DFT results

the reaction CH2C(CH2)CH2O* → CH2C(CH2)CHO* + H* on Ru(10-11) / optB88-vdW//rev-vdW-DF2 (remark: not checked against measurements) / ΔE_rxn (species adsorbed separately): -0.49 eV
4H-SiC in No. 186, cobalt at an interstitial site (Co_i), 4H polytype, charge 0, spin 1/2, about Cs symmetry, nucleus: Si with 4 C at 1.86 to 1.98 Å and 1 Co at 2.24 Å, 2.24 Å from the atom with the most spin / PBEsol on HSE06 geometries (remark: this charge is never the stable one; the isotropic part lacks core polarization) / ²⁹Si isotropic hf coupling (A_xx + A_yy + A_zz)/3: 8.13 MHz / anisotropic HF interaction constant b for ²⁹Si (defined by A∥ = a + 2b): -0.03 MHz
interstitial H in non-crystalline Ga2O3, Δμ = 0 relative to ½H2, E_F = CBM, sample 4 with 180 atoms / HSE06 (relaxed in HSE06) (remark: a learned potential made the glass; not checked against measurements; includes a lasting rearrangement of the glass) / minimum formation energy across sites in the -1 charge state (O–H configuration with two electrons trapped nearby): -0.25 eV
bare siloxane-terminated α-quartz SiO2(0001), reaction MeOH → OMe* + H* (dissociative adsorption), cell area 1.44 nm² / r2SCAN+rVV10 (remark: not checked against measurements) / E_ads before reaction (negative = bound): -0.26 eV / reaction energy (from the separated reactants to the product, at the best site found): 1.77 eV
surface reaction C2H5_ads → CH3CH_ads + H_ads on Al3Sc(111), Al/Sc termination / rev-vdW-DF2 (remark: not checked against measurements) / ΔE_rxn (species adsorbed separately): -0.35 eV
amorphous-like RuO2 layer on Ru(0001) with 3.8 surface OH per nm² (modelling Ru's native oxide), reaction O-H* + HfCl4 → O-HfCl3* + HCl at a full inhibitor layer of acetic acid (bound by AcOH + OH* → C2H3O2* + H2O; 3.8 per nm²), less one molecule per cell,, 1.57 nm² slab cell, gas phase at 10 Pa / transition-state theory on optB88-vdW//r2SCAN+rVV10 (remark: not checked against measurements; from a constrained structure, not a true saddle; its electronic state is in doubt; one patch of a glass that a learned potential made; other bonds change too; the reference layer relaxed to a lower form; the true top may be higher; with estimated vibrations) / log10 of the site-normalized net reaction rate in s⁻¹ at 150 °C, with competing channels neglected: 4.2 / log10 of the site-normalized net reaction rate in s⁻¹ at 250 °C, with competing channels neglected: 4.1 / log10 of the site-normalized net reaction rate in s⁻¹ at 350 °C, with competing channels neglected: 4.1
tetragonal LaNiSi in No. 109, r2SCAN-optimized geometry / r2SCAN with spin–orbit coupling / ballistic-limit conductance per cross-sectional area, current crossing the (001) plane: 0.247 ×10¹⁵ S/m² / ballistic-limit conductance per cross-sectional area, current crossing the (100) plane: 0.385 ×10¹⁵ S/m² / ballistic-limit conductance per cross-sectional area, current crossing the (110) plane: 0.410 ×10¹⁵ S/m² / ballistic-limit conductance per cross-sectional area, current crossing the (101) plane: 0.381 ×10¹⁵ S/m² / ballistic-limit conductance per cross-sectional area, current crossing the (111) plane: 0.405 ×10¹⁵ S/m²
Hf(N(CH3)2)* → Hf* + N(CH3)2* on Hf/N-terminated HfN(100) / r2SCAN+rVV10//rev-vdW-DF2 (remark: the same calculation in rev-vdW-DF2 missed its lab check; the program warned about an electronic state) / forward barrier E_a,fwd, referenced to the adsorbed reactant: 1.25 eV
Si(100)-(2×1), with one H on each dimer atom, reaction Si-H* + MoCl5 → Si-Cl* + MoHCl4 at a full inhibitor layer of butylphosphonic acid (bound by BuPO3H2 + H* → PC4H10O3* + H2; 5.1 per nm²), less one molecule per cell,, 1.18 nm² cell, gas at 10 Pa / transition-state theory on optB88-vdW//r2SCAN+rVV10 (remark: not checked against measurements; a structure isn't fully relaxed; from a constrained structure, not a true saddle; with estimated vibrations) / log10 of the site-normalized net reaction rate in s⁻¹ at 250 °C, with competing channels neglected: -15.1 / log10 of the site-normalized net reaction rate in s⁻¹ at 400 °C, with competing channels neglected: -11.9 / log10 of the site-normalized net reaction rate in s⁻¹ at 550 °C, with competing channels neglected: -9.7
CoH(PF3)3 adsorbed on Co/Si-terminated CoSi(100) / RPBE//rev-vdW-DF2 (remark: the same calculation in rev-vdW-DF2 missed its lab check) / ΔE_f [Co(s), HF(g), PH3(g), H2(g) reference]: -4.67 eV
rutile GeO2 in P42/mnm, C migration by the interstitial mechanism, path: the lowest for long-range travel along one line, charge +4 / r2SCAN (remark: not checked against measurements) / lowest principal value of the migration dipole tensor, P_saddle − ⟨P_ground⟩ with the ground state averaged over its orientations (positive when it dilates the lattice): -12.6 eV / middle eigenvalue of ΔP = P_saddle − ⟨P_ground state⟩, with ⟨ ⟩ the average over orientations (positive for lattice expansion): 7.5 eV / largest eigenvalue of ΔP_ij = P_ij(saddle) − ⟨P_ij(ground state)⟩ averaged over orientations (positive for lattice expansion): 16.9 eV
monoclinic HfO2 in No. 14, oxygen self-interstitial (O_i), charge +1, spin 1/2, about C1 symmetry, nucleus: Hf with 7 O at 2.05 to 2.26 Å, 3.22 Å from the atom with the most spin / r2SCAN on HSE06 geometries / atomic spin population (Voronoi partitioning): -0.001 electrons